Calculated properties

At the HSE06 on r2SCAN geometries level, an O atom (bonded to 4 Zn at 1.90 to 2.06 Å) in amorphous ternary oxide containing gallium and zinc in a mole ratio of 1 to 5 (pristine, quenched model 5) (remark: such values missed their lab check; a learned potential made the glass) shows a quadrupole coupling C_Q of ¹⁷O of 3.02 MHz.
According to transition-state theory with Eckart tunneling on r2SCAN-D4//ωB97X-D3(BJ), the gas-phase ligand exchange between Hf(N(CH3)2)4 and SiH2I2 giving Hf(N(CH3)2)3I and SiH2IN(CH3)2 (remark: not checked against measurements; overstated, as the saddle lies below the reactants) has a log10 of the rate constant in cm³ molecule⁻¹ s⁻¹ (100 °C, high-pressure limit) of -15.4, a log10 of the rate constant in cm³ molecule⁻¹ s⁻¹ (200 °C, high-pressure limit) of -15.8, a log10 of the rate constant in cm³ molecule⁻¹ s⁻¹ (300 °C, high-pressure limit) of -16.0 and a log10 of the rate constant in cm³ molecule⁻¹ s⁻¹ (400 °C, high-pressure limit) of -16.2.
According to TASK on r2SCAN geometries, diamond (Fd-3m) with 3.12% of the C atoms replaced by Te (5.5×10²¹ cm⁻³) (ordered neutral dopants, r2SCAN lattice parameters of the pristine host, site symmetry 3m, spin-orbit coupling neglected) (remark: not checked against measurements; another form is close in energy, and other methods may prefer it; a negative gap means that bands overlap; its carriers are neither clearly free nor bound) has a computed gap between the doped cell's filled and empty bands (at the sampled k-points) of -0.197 eV.
According to ωB97X-D3(BJ), gaseous YH(NEtMe)2⁺ (doublet, rearranged, cation of: bis(ethylmethylamido)hydridoyttrium) has a Hirshfeld charge on the Y atom of 0.73 e and a Hirshfeld spin population on the Y atom of 0.03.
According to r2SCAN on HSE06 geometries, a gallium-on-phosphorus antisite in GaP (charge +1, spin 3/2, about Td symmetry, nucleus: Ga with 3 P at 2.34 Å and 1 Ga at 2.54 Å, 2.54 Å from the atom with the most spin, mean of 4 alike) (remark: the ground state is unsure) has a net spin on the atom (in its Voronoi cell) of 0.210 electrons.
At the optB88-vdW//rev-vdW-DF2 level, the fragmentation of surface-bound CH3C(CH2)N into CH3CN and CH2 adsorbates on Si-terminated CoSi2(111) after preadsorption of 5.4 × 10¹⁴ N atoms/cm² (surface cell area 1.12 nm²) (remark: not checked against measurements; the surface itself rearranges; the layer rearranges into a lower form than its reference; the layer has a lower arrangement that the search missed; may include a further rebuilding of the surface; the layer is metastable) shows a reaction energy (each species adsorbed separately) of 1.48 eV.
According to DFT-HSE06, a pair made of magnesium substituting for zinc and lithium substituting for zinc in ZnO (charge 0, spin 1/2, about Cs symmetry, nucleus: Mg with 4 O at 1.93 to 1.97 Å, part of the defect, 3.28 Å from the atom with the most spin) (remark: the isotropic part lacks core polarization) has a principal ²⁵Mg hyperfine value (smallest in size) of 0.01 MHz, a principal ²⁵Mg hyperfine value (middle in size) of 0.24 MHz and a principal ²⁵Mg hyperfine value (largest in size) of 0.30 MHz.
According to r2SCAN+rVV10, Rh(111) slab, initially bare, with Cl surface coverage of 8.0 atoms per square nanometre (0.75 nm² surface cell) (remark: from a provisional projection; r2SCAN+rVV10's magnetism here may be an artefact) has a mean ICOHP of the intact back bonds to Rh before the modification (surface Rh bonded to 1 Cl of the added atoms) of -1.27 eV and a mean ICOHP of the intact back bonds to Rh after the modification (surface Rh bonded to 1 Cl of the added atoms) of -1.19 eV.
According to LAK ΔSCF on r2SCAN geometries, a Zn atom (neighbours O at 1.95, 1.98 and 2.02 Å; H at 1.62 Å; nearest metal Zn at 2.78 Å; 1.62 Å from the defect) at an O vacancy holding one H (charge -1; as H on metal; the missing O was bonded to 1 In and 2 Zn; nearest metals Zn at 1.7 Å, Zn at 1.9 Å, In at 2.1 Å, Zn at 3.3 Å and Zn at 3.5 Å) in amorphous ternary oxide containing indium and zinc in a mole ratio of 1 to 1 (remark: not checked against measurements; a learned potential made the glass; it may ionize in a larger cell; metals trap two of the electrons, and in HSE06 such forms are almost never as stable as charge +1; without the cell's charged background, about 0.2 eV higher per unit of positive charge) has a core-level Zn 2p binding-energy shift (relative to its element's mean in the defect-free film) of 0.36 eV.
According to DFT-r2SCAN, an H atom (neighbours In at 1.91 Å (which has 5 O), In at 1.94 Å (5 O); nearest O at 2.67 and 2.80 Å) at interstitial H (charge -1; as H on metal; nearest metals In at 1.9 Å, In at 1.9 Å, In at 3.2 Å, In at 3.2 Å and In at 3.5 Å) in amorphous ternary oxide containing indium and zinc in a mole ratio of 5 to 1 (remark: such values missed their lab check, which had only other elements; a learned potential made the glass; usually not the lowest form at this charge; includes a lasting rearrangement of the glass) has a quadrupole coupling C_Q of ²H of 0.057 MHz and a field-gradient asymmetry η of 0.17.
According to rev-vdW-DF2, the reaction SiH3N(CH3)2* → SiH2N(CH3)2* + H* on Si-terminated MnP-type RhSi(011) (axes b < a < c) precovered with 3.8 CH2CHCH2 per nm² (surface cell area 1.58 nm²) (remark: this method missed its lab check on clean surfaces' barriers; the layer has a lower arrangement that the search missed; the layer rearranges into a higher form than its reference, and a lower one may exist) has an energy of the transition state less that on the clean surface, both relative to the gas of 1.06 eV.
At the HSE06 on r2SCAN+rVV10 geometries level, Li/Ti co-substituted GaN in the layered hexagonal phase, kept flat, with cation-site fractions of 8.33% and 16.7%, respectively (zero external stress, random alloy modelled by one Ga36Ti8Li4N48 SQS) (remark: this method missed its lab check) shows a computed band gap (counting any defect levels) of 2.13 eV.